Computed values

r2SCAN molecular dynamics gives the recoil ejection of GeH from the surface of dimerized Ge(100) (2×1) with a single H chemisorbed on every dimer atom (off-normal kick of 25° (from the outward normal, random open azimuth) applied to GeH as a unit, 7.703 eV, 3 surface Ge-Ge bonds, Ge depth 1.45 Å below the highest atom, 1.28 nm² cell, T = 0 K, single run) a sphere-integrated magnetic moment on the GeH fragment after 13.2 fs of 0.00 Bohr magnetons, a sphere-integrated magnetic moment on the GeH fragment after 28.33 fs of 0.00 Bohr magnetons, a sphere-integrated magnetic moment on the GeH fragment after 45.68 fs of 0.08 Bohr magnetons, a sphere-integrated magnetic moment on the GeH fragment after 69.37 fs of 0.16 Bohr magnetons, a sphere-integrated magnetic moment on the GeH fragment after 99.1 fs of 0.34 Bohr magnetons and a sphere-integrated magnetic moment on the GeH fragment after 134.16 fs of 0.32 Bohr magnetons.